First-principles data

compound & symmetry & functional & remark & result \\
\hline
Sn3GeSi & R3m & r2SCAN+rVV10 & doubtful: it includes the strain energy of another functional's geometry & formation energy per atom 0.10 eV atom⁻¹ \\
SnGe$_{3}$Se$_{2}$STe & Pm & rVV10 & - & atomic volume 27.0 A^3/atom \\